Computed values

At the HSE06 hybrid DFT level, Ag4Au2TaNbS8 (P-4m2, No. 115) (-3% biaxial strain parallel to (001), zero out-of-plane strain) (remark: without LO-TO splitting) shows a top optical phonon of 403 cm-1.
According to r2SCAN meta-GGA, Sr2HgP2 (I4/mmm, No. 139) (remark: without LO-TO splitting) has a top optical phonon of 349 cm-1.